Computed values

Calculations on In-for-Ru substitution in amorphous Ru₃₇Ta₃₇N₂₆ (averaged over sites) with r2SCAN (remark: a learned potential made the glass) yield a Bader charge of In of 0.16 e, a Bader volume of In of 16.5 Å³, a magnetic moment of In of 0 μB and a distance from In to its nearest atom of 2.67 Å.

With r2SCAN, we obtain for an In atom (bonded to 5 O and 1 H; to 6 O without the defect; 1.92 Å from the defect) at interstitial H (charge -1; as H on metal; nearest metals Zn at 1.7 Å, In at 1.9 Å, In at 3.1 Å, Zn at 3.2 Å and In at 3.2 Å) in amorphous In-Ga-Zn oxide (In:Ga:Zn = 4:1:1) (remark: such values missed their lab check, which had only other elements; a learned potential made the glass; usually not the lowest form at this charge) a quadrupole coupling C_Q of ¹¹⁵In of -189 MHz and a field-gradient asymmetry η of 0.52.

Calculations on the gas-phase insertion Ti(N(CH3)2)2Cl2 + SiCl2 → Ti(N(CH3)2)2(SiCl3)Cl with ωB97X-D3(BJ) yield a Ti-Cl distance (broken bond, in the product) of 3.86 Å, a Ti-Cl Mayer bond order (broken bond, in the product) of 0.04, a Ti-Si distance (new bond in the product) of 2.49 Å, a Ti-Si Mayer bond order (new bond in the product) of 0.87, a Si-Cl distance (new bond in the product) of 2.06 Å and a Si-Cl Mayer bond order (new bond in the product) of 1.14.

Calculations on a Clᵢ center in β-gallium oxide (C2/m) with HSE06 (remark: a lower state may be missing; the carriers may be the host's own; a charge may not be stable; the host's gap may be too narrow; this method missed its lab check) yield a transition level above valence band (+3/+1) of 0.59 eV and a transition level below conduction band (+3/+1) of 3.62 eV.

With ωB97M-V/SMD//B3LYP-D4, we obtain for the aqueous reaction H3PO4 + [SiF3(OAl(OH)3)]⁻ → SiF3(OP(O)(OH)2) + [Al(OH)4]⁻ (solutes in molecular (undissociated) form, 1 M in pure water, implicit solvation only) (remark: checked against only a few measurements) a Gibbs energy of reaction at 25 °C of 65.9 kJ/mol and an electronic energy of reaction of 68.8 kJ/mol.

Calculations on V_O with NH added, near the amorphous HfO₂/amorphous InGaZn₄O₇ interface (distance from interface 1 into the amorphous HfO₂: 0.2 Å) with r2SCAN (remark: one site in one model; shallow levels aren't counted; the passivant doesn't stay bonded at the defect; the defect moves or rebonds away from this site; a nearby site is lower; a lower state of another sort isn't counted; includes a wider rearrangement of the stack; its depth differs with its charge) yield a stable charge with the Fermi level at the VBM of amorphous InGaZn4O7 of 5 e.

Calculations on the W(110) surface reaction step WO₂Cl₂(s) + Si(CH₃)₃(s) → WO₂Cl(s) + SiCl(CH₃)₃(s), with (s) denoting an adsorbed surface species with rev-vdW-DF2 (remark: this method puts whole depositions too far uphill; a pose with a barely broken bond is lower) yield a reaction energy (each species adsorbed separately) of 0.85 eV.

Calculations on Ta at the Σ27(115)[11̄0] STGB in fcc Cu (1 solute atom per 1.00 nm²) with r2SCAN (remark: not checked against measurements) yield a free-surface segregation energy from a substitutional site in bulk Cu (negative if bound) (solute at its most stable site on either fracture surface) of -0.25 eV.

With HISS, we obtain for an S vacancy near the interface of an amorphous SiO₂ layer on a MoS₂ monolayer (1.5 Å inside the 1L-MoS₂ from interface 1, site with 3 bonds to Mo) (remark: one site in one model; a nearby site is lower; a lower state of another sort isn't counted; includes a wider rearrangement of the stack; not converged with the cell's size; a broken-symmetry spin state; the same calculation in HSE06 missed its lab check) a transition level above valence band of monolayer MoS2 (-1/-2) of 2.09 eV.

With rev-vdW-DF2, we obtain for Mn_3 on clean MgO(100) (most stable cluster geometry obtained, surface reaction not included) (remark: the same calculation in r2SCAN+rVV10 missed its lab check) a binding energy per atom against isolated adatoms (positive if bound) of 0.59 eV, an energy to detach one atom as an isolated adatom of 1.19 eV and a binding energy per atom against free atoms (positive if bound) of 1.45 eV.

Calculations on diffusion of the pair of substitutional Cl and a vacancy on Si sites along the (112)[1-10] symmetric tilt grain boundary in C11b WSi2 with RPBE (remark: not checked against measurements) yield a segregation energy from the same defect in bulk WSi2 (negative if bound) of -2.23 eV.

Calculations on V-doped SiGe (F-43m, 7.3×10²⁰ cm⁻³, 3.12% of Ge sites substituted) (periodically doped ordered alloy, neutral impurities, r2SCAN cell parameters from before doping, excluding SOC) with HSE06 on r2SCAN geometries (remark: not checked against measurements) yield a Fermi level below the valence band edge (undoped host with as many holes in jellium) of 0.295 eV.